Calculated properties

CsCl-type FeRh, ε<sub>biax</sub> = -4.5% in the (001) plane by PBEsol (remark: without LO-TO splitting) => maximum zone-center phonon frequency (no LO-TO splitting) 221 1/cm
GeSi2 (Imma), at 6 GPa by PET-OMat-S (machine-learned potential) (remark: without LO-TO splitting) => maximum zone-center phonon frequency (no LO-TO splitting) 526 1/cm
ordered Sn<sub>0.5</sub>Ge<sub>0.5</sub>O (P4/nmm), ε<sub>biax</sub> = +3% in the (001) plane by LDA (remark: without LO-TO splitting) => maximum zone-center phonon frequency (no LO-TO splitting) 520 1/cm
BaLa<sub>3</sub>As<sub>3</sub>S (P-6m2) by PBEsol (remark: without LO-TO splitting) => maximum zone-center phonon frequency (no LO-TO splitting) 241 1/cm
Hf<sub>2</sub>TiMoSi<sub>4</sub> (Pmmm) by PET-OMAD-S (machine-learned potential) (remark: without LO-TO splitting) => maximum zone-center phonon frequency (no LO-TO splitting) 382 1/cm
TaMnB2 (Amm2) by PET-OMat-S (machine-learned potential) (remark: without LO-TO splitting) => maximum zone-center phonon frequency (no LO-TO splitting) 765 1/cm
B<sub>2</sub>NP (P3m1) by RPBE (remark: without LO-TO splitting) => maximum zone-center phonon frequency (no LO-TO splitting) 963 1/cm
rutile TiO2 (P42/mnm), -1.2% biaxial strain in the (001) plane by PBEsol (remark: without LO-TO splitting) => maximum zone-center phonon frequency (no LO-TO splitting) 816 1/cm [measured: unstrained TiO2 (rutile, P42/mnm): highest zone-centre phonon = 24.78 THz, or 826.6 cm⁻¹ (B2g mode, Raman scattering)]